Ba2Cu(OH)6 (P2_1/c, #14)
functional: r2SCAN
O rms displacement from equilibrium along a, ⟨u_a²⟩^(1/2), at 298 K: 0.127 angstrom
square root of the b-axis mean-square displacement of O at 298 K: 0.115 angstrom
root-mean-square displacement of oxygen along the c axis at 298 K: 0.111 angstrom
H rms displacement from equilibrium along a, ⟨u_a²⟩^(1/2), at 298 K: 0.172 angstrom
square root of the b-axis mean-square displacement of H at 298 K: 0.162 angstrom
root-mean-square displacement of hydrogen along the c axis at 298 K: 0.155 angstrom

Ca5SnS6 (C2/m, #12)
functional: r2SCAN
Ca rms displacement from equilibrium along a, ⟨u_a²⟩^(1/2), at 298 K: 0.094 angstrom
square root of the b-axis mean-square displacement of Ca at 298 K: 0.094 angstrom
root-mean-square displacement of calcium along the c axis at 298 K: 0.095 angstrom
Sn rms displacement from equilibrium along a, ⟨u_a²⟩^(1/2), at 298 K: 0.106 angstrom
square root of the b-axis mean-square displacement of Sn at 298 K: 0.108 angstrom
root-mean-square displacement of tin along the c axis at 298 K: 0.106 angstrom

ilmenite-type ZnSiO3 (R-3)
functional: r2SCAN
root-mean-square displacement of zinc along the c axis at 298 K: 0.079 angstrom
u_rms of Zn perpendicular to c at 298 K: 0.070 angstrom
root-mean-square displacement of silicon along the c axis at 298 K: 0.061 angstrom
u_rms of Si perpendicular to c at 298 K: 0.054 angstrom
root-mean-square displacement of oxygen along the c axis at 298 K: 0.071 angstrom
u_rms of O perpendicular to c at 298 K: 0.063 angstrom

YCrOTe2 (C2/m)
functional: r2SCAN
Y rms displacement from equilibrium along a, ⟨u_a²⟩^(1/2), at 298 K: 0.096 angstrom
square root of the b-axis mean-square displacement of Y at 298 K: 0.082 angstrom
root-mean-square displacement of yttrium along the c axis at 298 K: 0.095 angstrom
Cr rms displacement from equilibrium along a, ⟨u_a²⟩^(1/2), at 298 K: 0.083 angstrom
square root of the b-axis mean-square displacement of Cr at 298 K: 0.084 angstrom
root-mean-square displacement of chromium along the c axis at 298 K: 0.100 angstrom

NiInF6 (P-1, #2)
functional: r²SCAN+U
Ni rms displacement from equilibrium along a, ⟨u_a²⟩^(1/2), at 298 K: 0.082 angstrom
square root of the b-axis mean-square displacement of Ni at 298 K: 0.083 angstrom
root-mean-square displacement of nickel along the c axis at 298 K: 0.079 angstrom
In rms displacement from equilibrium along a, ⟨u_a²⟩^(1/2), at 298 K: 0.090 angstrom
square root of the b-axis mean-square displacement of In at 298 K: 0.091 angstrom
root-mean-square displacement of indium along the c axis at 298 K: 0.085 angstrom

PtAsS4 (C2/m)
functional: r²SCAN+rVV10
Pt rms displacement from equilibrium along a, ⟨u_a²⟩^(1/2), at 298 K: 0.092 angstrom
square root of the b-axis mean-square displacement of Pt at 298 K: 0.064 angstrom
root-mean-square displacement of platinum along the c axis at 298 K: 0.066 angstrom
As rms displacement from equilibrium along a, ⟨u_a²⟩^(1/2), at 298 K: 0.117 angstrom
square root of the b-axis mean-square displacement of As at 298 K: 0.078 angstrom
root-mean-square displacement of arsenic along the c axis at 298 K: 0.079 angstrom

Ba3SiS5 (Pnma, #62)
functional: r²SCAN+rVV10
S rms displacement from equilibrium along a, ⟨u_a²⟩^(1/2), at 298 K: 0.109 angstrom
square root of the b-axis mean-square displacement of S at 298 K: 0.108 angstrom
root-mean-square displacement of sulfur along the c axis at 298 K: 0.112 angstrom

Rb2LiCoH6 (P-3m1, #164)
functional: r2SCAN
root-mean-square displacement of hydrogen along the c axis at 298 K: 0.172 angstrom
u_rms of H perpendicular to c at 298 K: 0.180 angstrom

K2PdSe2 (Immm, #71)
functional: r²SCAN+rVV10
K rms displacement from equilibrium along a, ⟨u_a²⟩^(1/2), at 298 K: 0.140 angstrom
square root of the b-axis mean-square displacement of K at 298 K: 0.145 angstrom
root-mean-square displacement of potassium along the c axis at 298 K: 0.134 angstrom
Pd rms displacement from equilibrium along a, ⟨u_a²⟩^(1/2), at 298 K: 0.083 angstrom
square root of the b-axis mean-square displacement of Pd at 298 K: 0.095 angstrom
root-mean-square displacement of palladium along the c axis at 298 K: 0.117 angstrom

ordered inverse spinel Mg2TiO4
functional: r2SCAN
root-mean-square displacement of magnesium along the c axis at 298 K: 0.072 angstrom
u_rms of Mg perpendicular to c at 298 K: 0.071 angstrom
root-mean-square displacement of titanium along the c axis at 298 K: 0.066 angstrom
u_rms of Ti perpendicular to c at 298 K: 0.065 angstrom
root-mean-square displacement of oxygen along the c axis at 298 K: 0.070 angstrom
u_rms of O perpendicular to c at 298 K: 0.070 angstrom

AgScSe2 (P-3m1, #164)
functional: r2SCAN
root-mean-square displacement of silver along the c axis at 298 K: 0.125 angstrom
u_rms of Ag perpendicular to c at 298 K: 0.188 angstrom
root-mean-square displacement of scandium along the c axis at 298 K: 0.103 angstrom
u_rms of Sc perpendicular to c at 298 K: 0.098 angstrom
root-mean-square displacement of selenium along the c axis at 298 K: 0.101 angstrom
u_rms of Se perpendicular to c at 298 K: 0.094 angstrom

RuPSe (P2_1/c, #14)
functional: r2SCAN
Se rms displacement from equilibrium along a, ⟨u_a²⟩^(1/2), at 298 K: 0.057 angstrom
square root of the b-axis mean-square displacement of Se at 298 K: 0.055 angstrom
root-mean-square displacement of selenium along the c axis at 298 K: 0.055 angstrom

MnTeO3 (Pnma, #62)
functional: r²SCAN+U
O rms displacement from equilibrium along a, ⟨u_a²⟩^(1/2), at 298 K: 0.097 angstrom
square root of the b-axis mean-square displacement of O at 298 K: 0.093 angstrom
root-mean-square displacement of oxygen along the c axis at 298 K: 0.091 angstrom

SrNiP2O7 (P2_1/c, #14)
functional: r²SCAN+U
Sr rms displacement from equilibrium along a, ⟨u_a²⟩^(1/2), at 298 K: 0.079 angstrom
square root of the b-axis mean-square displacement of Sr at 298 K: 0.086 angstrom
root-mean-square displacement of strontium along the c axis at 298 K: 0.094 angstrom
Ni rms displacement from equilibrium along a, ⟨u_a²⟩^(1/2), at 298 K: 0.080 angstrom
square root of the b-axis mean-square displacement of Ni at 298 K: 0.073 angstrom
root-mean-square displacement of nickel along the c axis at 298 K: 0.077 angstrom

CrSiF6·4H2O (P2_1/c, #14)
functional: r²SCAN+U+rVV10
Si rms displacement from equilibrium along a, ⟨u_a²⟩^(1/2), at 298 K: 0.123 angstrom
square root of the b-axis mean-square displacement of Si at 298 K: 0.102 angstrom
root-mean-square displacement of silicon along the c axis at 298 K: 0.106 angstrom
O rms displacement from equilibrium along a, ⟨u_a²⟩^(1/2), at 298 K: 0.152 angstrom
square root of the b-axis mean-square displacement of O at 298 K: 0.125 angstrom
root-mean-square displacement of oxygen along the c axis at 298 K: 0.145 angstrom

CaZrV2O8 (I-4m2)
functional: r2SCAN
root-mean-square displacement of calcium along the c axis at 298 K: 0.072 angstrom
u_rms of Ca perpendicular to c at 298 K: 0.076 angstrom
root-mean-square displacement of zirconium along the c axis at 298 K: 0.060 angstrom
u_rms of Zr perpendicular to c at 298 K: 0.071 angstrom
root-mean-square displacement of vanadium along the c axis at 298 K: 0.059 angstrom
u_rms of V perpendicular to c at 298 K: 0.070 angstrom

Rb2PdI2Br4 (I4/mmm, #139)
functional: r²SCAN+rVV10
root-mean-square displacement of bromine along the c axis at 298 K: 0.205 angstrom
u_rms of Br perpendicular to c at 298 K: 0.172 angstrom

Nd2O2(CN2) (P-3m1)
functional: r2SCAN
root-mean-square displacement of neodymium along the c axis at 298 K: 0.075 angstrom
u_rms of Nd perpendicular to c at 298 K: 0.072 angstrom
root-mean-square displacement of carbon along the c axis at 298 K: 0.080 angstrom
u_rms of C perpendicular to c at 298 K: 0.092 angstrom
root-mean-square displacement of oxygen along the c axis at 298 K: 0.087 angstrom
u_rms of O perpendicular to c at 298 K: 0.082 angstrom

ScWN3 (P21/m)
functional: r2SCAN
N rms displacement from equilibrium along a, ⟨u_a²⟩^(1/2), at 298 K: 0.080 angstrom
square root of the b-axis mean-square displacement of N at 298 K: 0.073 angstrom
root-mean-square displacement of nitrogen along the c axis at 298 K: 0.087 angstrom

FeSc(AsO4)2 (I-4m2)
functional: r²SCAN+U
root-mean-square displacement of oxygen along the c axis at 298 K: 0.079 angstrom
u_rms of O perpendicular to c at 298 K: 0.095 angstrom

HfTi2Pt4Sb4 (I-42m, #121)
functional: r2SCAN
root-mean-square displacement of hafnium along the c axis at 298 K: 0.064 angstrom
u_rms of Hf perpendicular to c at 298 K: 0.063 angstrom
root-mean-square displacement of titanium along the c axis at 298 K: 0.071 angstrom
u_rms of Ti perpendicular to c at 298 K: 0.070 angstrom
root-mean-square displacement of platinum along the c axis at 298 K: 0.071 angstrom
u_rms of Pt perpendicular to c at 298 K: 0.070 angstrom

Sr3Ga3Ge2NbO14 (P321, #150)
functional: r2SCAN
root-mean-square displacement of strontium along the c axis at 298 K: 0.085 angstrom
u_rms of Sr perpendicular to c at 298 K: 0.089 angstrom
root-mean-square displacement of gallium along the c axis at 298 K: 0.072 angstrom
u_rms of Ga perpendicular to c at 298 K: 0.078 angstrom
root-mean-square displacement of germanium along the c axis at 298 K: 0.072 angstrom
u_rms of Ge perpendicular to c at 298 K: 0.076 angstrom

BaCuInF7 (C2/c)
functional: r2SCAN
Ba rms displacement from equilibrium along a, ⟨u_a²⟩^(1/2), at 298 K: 0.100 angstrom
square root of the b-axis mean-square displacement of Ba at 298 K: 0.101 angstrom
root-mean-square displacement of barium along the c axis at 298 K: 0.107 angstrom
Cu rms displacement from equilibrium along a, ⟨u_a²⟩^(1/2), at 298 K: 0.089 angstrom
square root of the b-axis mean-square displacement of Cu at 298 K: 0.089 angstrom
root-mean-square displacement of copper along the c axis at 298 K: 0.103 angstrom

Y2Te2S (Ibam, #72)
functional: r²SCAN+rVV10
S rms displacement from equilibrium along a, ⟨u_a²⟩^(1/2), at 298 K: 0.089 angstrom
square root of the b-axis mean-square displacement of S at 298 K: 0.157 angstrom
root-mean-square displacement of sulfur along the c axis at 298 K: 0.093 angstrom

BaAl2S4 (Cccm, #66)
functional: r²SCAN+rVV10
S rms displacement from equilibrium along a, ⟨u_a²⟩^(1/2), at 298 K: 0.096 angstrom
square root of the b-axis mean-square displacement of S at 298 K: 0.111 angstrom
root-mean-square displacement of sulfur along the c axis at 298 K: 0.111 angstrom

AgPtIrO6 (P-31c, #163)
functional: r2SCAN
root-mean-square displacement of oxygen along the c axis at 298 K: 0.104 angstrom
u_rms of O perpendicular to c at 298 K: 0.087 angstrom

InIrSe3 (C2/m, #12)
functional: r2SCAN
In rms displacement from equilibrium along a, ⟨u_a²⟩^(1/2), at 298 K: 0.097 angstrom
square root of the b-axis mean-square displacement of In at 298 K: 0.096 angstrom
root-mean-square displacement of indium along the c axis at 298 K: 0.112 angstrom
Ir rms displacement from equilibrium along a, ⟨u_a²⟩^(1/2), at 298 K: 0.066 angstrom
square root of the b-axis mean-square displacement of Ir at 298 K: 0.070 angstrom
root-mean-square displacement of iridium along the c axis at 298 K: 0.081 angstrom

LiMgVO4 (Cmcm, #63)
functional: r2SCAN
V rms displacement from equilibrium along a, ⟨u_a²⟩^(1/2), at 298 K: 0.063 angstrom
square root of the b-axis mean-square displacement of V at 298 K: 0.063 angstrom
root-mean-square displacement of vanadium along the c axis at 298 K: 0.069 angstrom
O rms displacement from equilibrium along a, ⟨u_a²⟩^(1/2), at 298 K: 0.087 angstrom
square root of the b-axis mean-square displacement of O at 298 K: 0.082 angstrom
root-mean-square displacement of oxygen along the c axis at 298 K: 0.083 angstrom

BaNpO4(OH)·H2O (P-1, #2)
functional: r2SCAN
O rms displacement from equilibrium along a, ⟨u_a²⟩^(1/2), at 298 K: 0.128 angstrom
square root of the b-axis mean-square displacement of O at 298 K: 0.128 angstrom
root-mean-square displacement of oxygen along the c axis at 298 K: 0.126 angstrom
H rms displacement from equilibrium along a, ⟨u_a²⟩^(1/2), at 298 K: 0.223 angstrom
square root of the b-axis mean-square displacement of H at 298 K: 0.192 angstrom
root-mean-square displacement of hydrogen along the c axis at 298 K: 0.201 angstrom

GdBiO3 (R-3, #148)
functional: r2SCAN
root-mean-square displacement of gadolinium along the c axis at 298 K: 0.093 angstrom
u_rms of Gd perpendicular to c at 298 K: 0.073 angstrom
root-mean-square displacement of bismuth along the c axis at 298 K: 0.093 angstrom
u_rms of Bi perpendicular to c at 298 K: 0.086 angstrom
root-mean-square displacement of oxygen along the c axis at 298 K: 0.109 angstrom
u_rms of O perpendicular to c at 298 K: 0.101 angstrom

PdSeO3 (Pnma, #62)
functional: r2SCAN
O rms displacement from equilibrium along a, ⟨u_a²⟩^(1/2), at 298 K: 0.099 angstrom
square root of the b-axis mean-square displacement of O at 298 K: 0.095 angstrom
root-mean-square displacement of oxygen along the c axis at 298 K: 0.128 angstrom

HgSbP (P3m1, #156)
functional: r²SCAN+rVV10
root-mean-square displacement of mercury along the c axis at 298 K: 0.119 angstrom
u_rms of Hg perpendicular to c at 298 K: 0.139 angstrom
root-mean-square displacement of antimony along the c axis at 298 K: 0.130 angstrom
u_rms of Sb perpendicular to c at 298 K: 0.103 angstrom
root-mean-square displacement of phosphorus along the c axis at 298 K: 0.131 angstrom
u_rms of P perpendicular to c at 298 K: 0.106 angstrom